At the HSE06 hybrid DFT level, C2H12F5N6Sb (No. 12) shows a calculated direct gap Eg^dir of 6.41 eV, a calculated band gap with SOC of 6.27 eV and a calculated minimum direct band gap with spin-orbit coupling of 6.40 eV.